DFT results

amorphous InGaZnO4, O atom (bonded to 3 In and 1 Zn; to 2 In and 2 Zn without the defect; 2.92 Å from the defect) at an O vacancy holding one H (charge -1; as H on metal; the missing O was bonded to 2 In, 1 Ga and 1 Zn; nearest metals In at 1.6 Å, In at 2.0 Å, Zn at 2.2 Å, Ga at 3.3 Å and Ga at 3.4 Å) | DFT-r2SCAN (remark: not checked against measurements; a learned potential made the glass; metals trap two of the electrons, and in HSE06 such forms are almost never as stable as charge +1; without the cell's charged background, about 0.2 eV higher per unit of positive charge; with the core hole its sign may differ) | initial-state chemical shift of the O 1s binding energy from its mean in the defect-free film -0.16 eV | O 1s binding energy shift in the initial-state approximation, relative to the same atom without the defect 0.35 eV